Simulation summary

According to AMSET without the carriers' screening of phonons (r2SCAN's bands fitted to HSE06's, with spin-orbit coupling), chalcopyrite ZnSiAs2 has a share of polar phonons in the pure crystal's scattering of electrons at 600 K of 90 %, a ratio of the best axis's peak power factor with electrons at 600 K by AMSET to the worst axis's at that doping of 1.2, a peak power factor with electrons at 600 K by AMSET along the best axis of 76.8 μW/(cm K²), a conductivity with 10¹⁹ electrons per cm³ at 600 K by AMSET of 201 S/cm and a mobility with 10¹⁹ electrons per cm³ at 600 K by AMSET of 125 cm²/(V s).

According to AMSET without the carriers' screening of phonons (r2SCAN's bands fitted to HSE06's, with spin-orbit coupling), CuZn2GaS4 [I-42m, No. 121] has a share of polar phonons in the pure crystal's scattering of electrons at 600 K of 94 %, a ratio of the best axis's peak power factor with electrons at 600 K by AMSET to the worst axis's at that doping of 1.0, a peak power factor with electrons at 600 K by AMSET along the best axis of 4.7 μW/(cm K²), a conductivity with 10¹⁹ electrons per cm³ at 600 K by AMSET of 119 S/cm and a mobility with 10¹⁹ electrons per cm³ at 600 K by AMSET of 74 cm²/(V s).

At the AMSET without the carriers' screening of phonons (r2SCAN's bands fitted to HSE06's, with spin-orbit coupling) level, zinc-blende BeTe shows a share of polar phonons in the pure crystal's scattering of electrons at 600 K of 73 %, a ratio of the best axis's peak power factor with electrons at 600 K by AMSET to the worst axis's at that doping of 1.0, a peak power factor with electrons at 600 K by AMSET along the best axis of 30.6 μW/(cm K²), a conductivity with 10¹⁹ electrons per cm³ at 600 K by AMSET of 100 S/cm and a mobility with 10¹⁹ electrons per cm³ at 600 K by AMSET of 62 cm²/(V s).

According to AMSET without the carriers' screening of phonons (r2SCAN's bands fitted to HSE06's, with spin-orbit coupling), Hf3Ni3Sb4 [I-43d, No. 220] has a share of polar phonons in the pure crystal's scattering of electrons at 600 K of 97 %, a ratio of the best axis's peak power factor with electrons at 600 K by AMSET to the worst axis's at that doping of 1.0, a peak power factor with electrons at 600 K by AMSET along the best axis of 31.7 μW/(cm K²), a conductivity with 10¹⁹ electrons per cm³ at 600 K by AMSET of 179 S/cm and a mobility with 10¹⁹ electrons per cm³ at 600 K by AMSET of 111 cm²/(V s).

At the AMSET without the carriers' screening of phonons (r2SCAN's bands fitted to HSE06's, with spin-orbit coupling) level, HgZn2Se3 [Cc, No. 9] shows a share of polar phonons in the pure crystal's scattering of electrons at 600 K of 97 %, a ratio of the best axis's peak power factor with electrons at 600 K by AMSET to the worst axis's at that doping of 1.0, a peak power factor with electrons at 600 K by AMSET along the best axis of 3.7 μW/(cm K²), a conductivity with 10¹⁹ electrons per cm³ at 600 K by AMSET of 210 S/cm and a mobility with 10¹⁹ electrons per cm³ at 600 K by AMSET of 131 cm²/(V s).